Q: What does r2SCAN+rVV10 give for TlAuBr4 (C2/c)?
A: The density is 6.43 g/cm³, the energy above competing phases is -26 meV/atom and the cohesive energy is 2.50 eV/atom.

Task: estimate the DFT (PBEsol) result for Zr4N (Cmce).
Answer: density 6.69 g/cm³, energy above competing phases 9 meV/atom and states at Fermi level 0.71 per eV per atom

Task: estimate the DFT (r2SCAN) result for Al3Cu2La (P6/mmm).
Answer: density 5.45 g/cm³, energy above competing phases -13 meV/atom, cohesive energy 4.23 eV/atom and states at Fermi level 0.30 per eV per atom

Q: What does r2SCAN+rVV10 give for HfSe5 (Cmcm)?
A: The density is 6.10 g/cm³, the energy above competing phases is 28 meV/atom, the cohesive energy is 4.12 eV/atom and the states at Fermi level is 0.00 per eV per atom.